dissociative electron attachment to gas-phase SnF3(OH) yielding F⁻ and SnF2(OH)
functional: CCSD(T)//ωB97X-D3(BJ)
remark: not checked against measurements
0 K thermochemical threshold energy: 1.41 eV